First-principles data

Formula  Space group  Functional  Remark  Result
Mn3N  P6322, hexagonal  r2SCAN  -  elongation of the equilibrium shape 1.07; flatness of the equilibrium shape 1; share of the equilibrium shape on its main form of face 39 %; mean surface energy of the equilibrium shape 1.547 J/m²; formation energy of a 5 nm particle -0.193 eV per atom; sphericity of the equilibrium shape 0.97
Hf4N3  R3m  r2SCAN  -  elongation of the equilibrium shape 1.11; flatness of the equilibrium shape 1; share of the equilibrium shape on its main form of face 52.6 %; mean surface energy of the equilibrium shape 2.00 J/m²; formation energy of a 5 nm particle -1.428 eV per atom; sphericity of the equilibrium shape 0.92
tephroite (manganese(II) orthosilicate)  -  r2SCAN+U  -  elongation of the equilibrium shape 1.038; flatness of the equilibrium shape 1.27; share of the equilibrium shape on its main form of face 20 %; mean surface energy of the equilibrium shape 1.06 J/m²; formation energy of a 5 nm particle -2.431 eV per atom; sphericity of the equilibrium shape 0.94
PbNb6Te8  P-3, trigonal  r2SCAN+rVV10  with most of the surface rearranged  elongation of the equilibrium shape 1.15; flatness of the equilibrium shape 1; share of the equilibrium shape on its main form of face 44 %; mean surface energy of the equilibrium shape 0.81 J/m²; formation energy of a 5 nm particle -0.350 eV per atom; sphericity of the equilibrium shape 0.93
Sr2NiO3F  I4mm, tetragonal  r2SCAN  -  elongation of the equilibrium shape 1; flatness of the equilibrium shape 1.53; share of the equilibrium shape on its main form of face 38 %; mean surface energy of the equilibrium shape 0.803 J/m²; formation energy of a 5 nm particle -2.527 eV per atom; sphericity of the equilibrium shape 0.90
GdYO2  P63/mmc  r2SCAN  with most of the surface rearranged  elongation of the equilibrium shape 1.43; flatness of the equilibrium shape 1; mean surface energy of the equilibrium shape 0.90 J/m²; formation energy of a 5 nm particle -2.963 eV per atom; sphericity of the equilibrium shape 0.93
NiPdSi  P-62m, hexagonal  r2SCAN  -  elongation of the equilibrium shape 1; flatness of the equilibrium shape 1.02; share of the equilibrium shape on its main form of face 50.5 %; mean surface energy of the equilibrium shape 1.80 J/m²; formation energy of a 5 nm particle -0.432 eV per atom; sphericity of the equilibrium shape 0.96
Ag2ZnSnTe4  I-4, tetragonal  r2SCAN+rVV10  -  elongation of the equilibrium shape 1.02; flatness of the equilibrium shape 1; mean surface energy of the equilibrium shape 0.43 J/m²; formation energy of a 5 nm particle -0.127 eV per atom; sphericity of the equilibrium shape 0.93; share of the equilibrium shape on {001} 0.0 %
Ga4Sb3As  I-42m  r2SCAN+rVV10  -  elongation of the equilibrium shape 1.01; flatness of the equilibrium shape 1; share of the equilibrium shape on its main form of face 52 %; mean surface energy of the equilibrium shape 0.733 J/m²; formation energy of a 5 nm particle -0.094 eV per atom; sphericity of the equilibrium shape 0.94
Y5Re2O12  C2/m, monoclinic  r2SCAN  -  elongation of the equilibrium shape 1.17; flatness of the equilibrium shape 1.2; share of the equilibrium shape on its main form of face 55 %; mean surface energy of the equilibrium shape 1.209 J/m²; formation energy of a 5 nm particle -3.049 eV per atom; sphericity of the equilibrium shape 0.88
YTiP  P4/nmm, tetragonal  r2SCAN+rVV10  -  elongation of the equilibrium shape 1; flatness of the equilibrium shape 1.377; share of the equilibrium shape on its main form of face 27 %; mean surface energy of the equilibrium shape 1.60 J/m²; formation energy of a 5 nm particle -1.013 eV per atom; sphericity of the equilibrium shape 0.94
Ti2Ge  P-62m, hexagonal  r2SCAN+rVV10  -  elongation of the equilibrium shape 1; flatness of the equilibrium shape 1.06; mean surface energy of the equilibrium shape 2.301 J/m²; formation energy of a 5 nm particle -0.403 eV per atom; sphericity of the equilibrium shape 0.96
perovskite LaPdO3  -  r2SCAN+rVV10  -  elongation of the equilibrium shape 1.11; flatness of the equilibrium shape 1.02; share of the equilibrium shape on its main form of face 49 %; mean surface energy of the equilibrium shape 1.22 J/m²; formation energy of a 5 nm particle -2.080 eV per atom; sphericity of the equilibrium shape 0.91
Bi2Sn2Te5  P-3m1, trigonal  r2SCAN+rVV10  -  elongation of the equilibrium shape 1; flatness of the equilibrium shape 2.49; share of the equilibrium shape on its main form of face 54 %; mean surface energy of the equilibrium shape 0.28 J/m²; formation energy of a 5 nm particle -0.190 eV per atom; sphericity of the equilibrium shape 0.80
La4Bi2Te  I-42d, tetragonal  r2SCAN+rVV10  -  elongation of the equilibrium shape 1; flatness of the equilibrium shape 1.027; share of the equilibrium shape on its main form of face 16 %; mean surface energy of the equilibrium shape 0.95 J/m²; formation energy of a 5 nm particle -1.026 eV per atom; sphericity of the equilibrium shape 0.98
CaMgSb  I4/mmm, tetragonal  r2SCAN+rVV10  -  elongation of the equilibrium shape 1; flatness of the equilibrium shape 1.323; share of the equilibrium shape on its main form of face 32 %; mean surface energy of the equilibrium shape 0.75 J/m²; formation energy of a 5 nm particle -0.709 eV per atom; sphericity of the equilibrium shape 0.90
KCrZrS4  P2/m  r2SCAN+rVV10  -  elongation of the equilibrium shape 1.14; flatness of the equilibrium shape 1.661; share of the equilibrium shape on its main form of face 37 %; mean surface energy of the equilibrium shape 0.52 J/m²; formation energy of a 5 nm particle -1.427 eV per atom
triclinic zinc molybdenum oxide  -  r2SCAN  -  elongation of the equilibrium shape 1.15; flatness of the equilibrium shape 1.3; share of the equilibrium shape on its main form of face 26 %; mean surface energy of the equilibrium shape 0.38 J/m²; formation energy of a 5 nm particle -1.934 eV per atom; sphericity of the equilibrium shape 0.871
TiZn3Ga3  R-3m, rhombohedral  r2SCAN  with most of the surface rearranged  elongation of the equilibrium shape 1; flatness of the equilibrium shape 1.18; share of the equilibrium shape on its main form of face 48 %; mean surface energy of the equilibrium shape 1.16 J/m²; formation energy of a 5 nm particle -0.062 eV per atom; sphericity of the equilibrium shape 0.93
LuCuO3  Pnma, orthorhombic  r2SCAN+U  -  elongation of the equilibrium shape 1.07; flatness of the equilibrium shape 1.169; share of the equilibrium shape on its main form of face 28 %; mean surface energy of the equilibrium shape 1.44 J/m²; formation energy of a 5 nm particle -2.131 eV per atom; sphericity of the equilibrium shape 0.95
BaAu2  P6/mmm, hexagonal  r2SCAN+rVV10  -  elongation of the equilibrium shape 1; flatness of the equilibrium shape 1.22; mean surface energy of the equilibrium shape 0.727 J/m²; formation energy of a 5 nm particle -0.608 eV per atom; sphericity of the equilibrium shape 0.92
Pd13Se2  P-1, triclinic  r2SCAN  -  elongation of the equilibrium shape 1.06; flatness of the equilibrium shape 1.177; share of the equilibrium shape on its main form of face 25 %; mean surface energy of the equilibrium shape 1.11 J/m²; formation energy of a 5 nm particle 0.062 eV per atom; sphericity of the equilibrium shape 0.93
Y6Ni2Cu  Immm  r2SCAN+rVV10  -  elongation of the equilibrium shape 1.03; flatness of the equilibrium shape 1.01; share of the equilibrium shape on its main form of face 21 %; mean surface energy of the equilibrium shape 1.255 J/m²; formation energy of a 5 nm particle 0.039 eV per atom; sphericity of the equilibrium shape 0.96
Fe8Al  I4/mmm, tetragonal  r2SCAN  -  elongation of the equilibrium shape 1.01; flatness of the equilibrium shape 1; mean surface energy of the equilibrium shape 2.35 J/m²; formation energy of a 5 nm particle 0.154 eV per atom; sphericity of the equilibrium shape 0.97